C13H14N2O2S (P2_1); r2SCAN+rVV10; formation energy from the elements: -0.10 eV atom⁻¹
C5H9NO4 (Ibam); r2SCAN+rVV10; formation energy from the elements: -0.59 eV atom⁻¹
C10H17N3O5S (P2_1); r2SCAN+rVV10; formation energy from the elements: -0.39 eV atom⁻¹
La2Pd6AlB (R-3m); r²SCAN; formation energy from the elements: -0.77 eV atom⁻¹
C26H42N4 (P-1); r2SCAN+rVV10; formation energy from the elements: -0.08 eV atom⁻¹
Ca4NiCu3 (Pmm2); r²SCAN; formation energy from the elements: -0.09 eV atom⁻¹
YPd4Al3 (R-3m); r²SCAN; formation energy from the elements: -0.91 eV atom⁻¹
VIBr (P2_1/m); r2SCAN+U+rVV10; formation energy from the elements: -0.98 eV atom⁻¹
Li2BaSrH6 (Fm-3m); r²SCAN; formation energy from the elements: -0.61 eV atom⁻¹
NbNi15Sb4 (P4/mmm); r²SCAN; formation energy from the elements: -0.12 eV atom⁻¹
Rb4Y3NpS8 (R-3m); r2SCAN+rVV10; formation energy from the elements: -2.12 eV atom⁻¹
Ho3Co11B4 (P6/mmm); r²SCAN; formation energy from the elements: -0.32 eV atom⁻¹
Ba2RhSn6 (P-3m1); r²SCAN; formation energy from the elements: -0.54 eV atom⁻¹
NbWRhIr (I-4m2); r²SCAN; formation energy from the elements: -0.37 eV atom⁻¹
Nb2Ni3Ga (P6_3/mmc); r²SCAN; formation energy from the elements: -0.33 eV atom⁻¹
Pd5Cu3 (Cmmm); r²SCAN; formation energy from the elements: -0.08 eV atom⁻¹